## CsAlC2S2O4 (space group P-1)
GGA-PBEsol results
hole conductivity effective mass (directional harmonic mean): 1.623 m₀
ω_max(Γ) of the simulation cell: 1457 cm-1

## YGaO2Se (space group P4mm)
GGA-PBEsol results
remark: doubtful
hole conductivity effective mass (directional harmonic mean): 0.584 m₀

## Sr2BiSbO6 (space group R-3)
GGA-PBEsol results
hole conductivity effective mass (directional harmonic mean): 1.187 m₀
G_H: 41.54 GPa
isotropic Young's modulus in the Voigt–Reuss–Hill (VRH) scheme: 112.2 GPa
elastic constant C11: 220.1 GPa
elastic constant C12: 108.6 GPa

## YScGa2N4 (space group P4mm)
GGA-PBEsol results
remark: doubtful
hole conductivity effective mass (directional harmonic mean): 0.388 m₀

## Na2ScO6Br (space group R-3)
rVV10 results
hole conductivity effective mass (directional harmonic mean): 4.448 m₀
G_H: 67.40 GPa
isotropic Young's modulus in the Voigt–Reuss–Hill (VRH) scheme: 169.1 GPa
elastic constant C11: 219.2 GPa
elastic constant C12: 68.39 GPa

## SrCdO2 (space group R-3m)
GGA-PBEsol results
remark: doubtful
hole conductivity effective mass (directional harmonic mean): 0.975 m₀

## Ba2PbV6O18 (space group C222)
GGA-PBEsol results
remark: doubtful
hole conductivity effective mass (directional harmonic mean): 3.664 m₀

## Cd2Sn2P3Sb (space group C2)
r²SCAN results
hole conductivity effective mass (directional harmonic mean): 0.107 m₀

## In2PAs (space group P21/m)
LDA results
remark: doubtful: the gap is so narrow that the bands may be inverted
hole conductivity effective mass (directional harmonic mean): 0.089 m₀

## GaBP2 (space group P3m1)
r²SCAN+D3(BJ) results
hole conductivity effective mass (directional harmonic mean): 0.321 m₀

## CsGaBr3 (space group C2/m)
r²SCAN results
hole conductivity effective mass (directional harmonic mean): 2.310 m₀

## MgVI4 (space group R-3m)
rVV10 results
remark: doubtful
hole conductivity effective mass (directional harmonic mean): 4.200 m₀

## FrInTe2 (space group P63/mmc)
r²SCAN+SOC results
hole conductivity effective mass (directional harmonic mean): 0.510 m₀

## InAl2GaPSb3 (space group Cm)
r²SCAN results
hole conductivity effective mass (directional harmonic mean): 0.164 m₀
ω_max(Γ) of the simulation cell: 360.6 cm-1
enthalpy of mixing ΔH_mix from the R3m end members InGa3PSb3 and InAl3PSb3: 1.827 meV atom⁻¹

## MgGa2SnAs4 (space group I-42m)
TM results
hole conductivity effective mass (directional harmonic mean): 0.144 m₀

## YSc2Ga3N6 (space group P-3m1)
rMS-RPBEl results
hole conductivity effective mass (directional harmonic mean): 0.503 m₀

## SrMg2Ti2O7 (space group Imm2)
mTASK results
hole conductivity effective mass (directional harmonic mean): 1.569 m₀

## Ba3CaSe4 (space group Cmmm)
r²SCAN results
hole conductivity effective mass (directional harmonic mean): 0.499 m₀

## KRbCrH5 (space group Pmmm)
GGA-PBEsol results
remark: not the ground state; doubtful
hole conductivity effective mass (directional harmonic mean): 6.647 m₀

## NaCa2AsO (space group P4/mmm)
r²SCAN results
hole conductivity effective mass (directional harmonic mean): 0.237 m₀

## Mg2SeI2 (space group P-3m1)
r²SCAN+D3(BJ) results
hole conductivity effective mass (directional harmonic mean): 0.540 m₀

## CdMg2S2O (space group Cm)
EV93 results
hole conductivity effective mass (directional harmonic mean): 0.644 m₀

## LiBiOSe (space group P4/nmm)
SCAN results
remark: doubtful
hole conductivity effective mass (directional harmonic mean): 0.760 m₀

## Sr2Ti2SnO8 (space group C2/m)
r²SCAN results
remark: doubtful
hole conductivity effective mass (directional harmonic mean): 1.842 m₀

## Sr4BaS5 (space group I4/mmm)
GGA-PBEsol results
hole conductivity effective mass (directional harmonic mean): 0.515 m₀
G_H: 32.00 GPa
isotropic Young's modulus in the Voigt–Reuss–Hill (VRH) scheme: 79.50 GPa
elastic constant C11: 91.43 GPa
elastic constant C12: 44.31 GPa

## Sc2Hf2O7 (space group Fd-3m)
HSE results
remark: doubtful
hole conductivity effective mass (directional harmonic mean): 0.786 m₀

## BaLaScHfO6 (space group R3)
r²SCAN+D3(BJ) results
hole conductivity effective mass (directional harmonic mean): 2.133 m₀
ω_max(Γ) of the simulation cell: 641.3 cm-1

## Cs3AgBr2 (space group I4/mmm)
MS0 results
hole conductivity effective mass (directional harmonic mean): 0.800 m₀

## rock-salt AgCl (space group Fm-3m)
WC results
hole conductivity effective mass (directional harmonic mean): 0.640 m₀

## KRb3SeTe (space group R3m)
GGA-PBEsol results
remark: doubtful
hole conductivity effective mass (directional harmonic mean): 2.413 m₀

## Mg2In2Se5 (space group P-3m1)
rev-vdW-DF2 results
hole conductivity effective mass (directional harmonic mean): 0.423 m₀
G_H: 16.18 GPa
isotropic Young's modulus in the Voigt–Reuss–Hill (VRH) scheme: 42.08 GPa
elastic constant C11: 70.88 GPa
elastic constant C12: 31.13 GPa

## B5NAs4 (space group Imm2)
LDA results
hole conductivity effective mass (directional harmonic mean): 0.243 m₀